DFT results

LaLuS2 [R3m] by DFT-PBEsol => lowest optical phonon at the zone centre (negative if imaginary) 101.2 cm⁻¹, resistivity from phonons at 300 K (in the basal plane) 20.01 μΩ cm, resistivity from phonons at 300 K (along c) 47.27 μΩ cm, electron-phonon coupling constant λ 0.175, electrons' mean free path at 300 K 14.17 nm
AgAl4 [R-3m], +1% uniaxial strain along [11-20] by DFT (r2SCAN) => lowest optical phonon at the zone centre (negative if imaginary) 74.96 cm⁻¹
delafossite AgInO2 [R-3m], +2% uniaxial strain along [11-20] by DFT (r2SCAN) => lowest optical phonon at the zone centre (negative if imaginary) 82.10 cm⁻¹
Zn2HgPI3 [Pm], on the lattice of Zn2HgAsI3 by DFT (r2SCAN) => lowest optical phonon at the zone centre (negative if imaginary) 27.69 cm⁻¹
WPt₂Cu [P4/mmm] by PET-OMAD-S (machine-learned potential) => lowest optical phonon at the zone centre (negative if imaginary) 98.22 cm⁻¹
Ge₂BiInTe₅ [Cm] by PET-OMat-S (machine-learned potential) => lowest optical phonon at the zone centre (negative if imaginary) -57.64 cm⁻¹
YAgSe₂ [P4̄2₁m] by DFT-PBEsol => lowest optical phonon at the zone centre (negative if imaginary) 44.18 cm⁻¹
Sc2S [P-3m1], +2.4% uniaxial strain along [1-100] by DFT (r2SCAN) => lowest optical phonon at the zone centre (negative if imaginary) 177.2 cm⁻¹
Cd₅Cu [P4/mmm] by DFT (r2SCAN) => lowest optical phonon at the zone centre (negative if imaginary) 24.39 cm⁻¹
NaBeSb [P6̄m2] by DFT (LDA) => lowest optical phonon at the zone centre (negative if imaginary) 111.6 cm⁻¹
Li3CeBi2 [P-3m1], +1.5% biaxial strain in the (10-10) plane, other dimensions held by PET-OMat-S (machine-learned potential) => lowest optical phonon at the zone centre (negative if imaginary) 58.08 cm⁻¹
AuSn₂In [I4̄m2] by PET-OMat-S (machine-learned potential) => lowest optical phonon at the zone centre (negative if imaginary) 18.73 cm⁻¹